| formula | case | theory | remark | infrared intensity (per cell, summed over both in-plane directions) [km/mol] |
|---|---|---|---|---|
| Q³ α-cristobalite SiO2(101) surface (4.9 SiOH nm⁻²) | band of the C-H stretch of CH bonded to two C and Hf (10 modes per cell) at the reacting site before the step O-Hf(C5H5)2Cl* + H2O → O-Hf(C5H5)2(OH)* + HCl (earlier: HfCp2Cl2 binds at O-H and loses Cl as HCl), lateral cell size 1.6 nm² | DFT (PBEsol) | not checked against measurements; rough, from few k-points | 74 |